r2SCAN+D3(BJ)-ATM predicts that a neutral native O interstitial in AgAlO2 (silver aluminum oxide) (I-42d) (32-atom supercell, elemental reference states) has an energy of formation of 1.37 eV.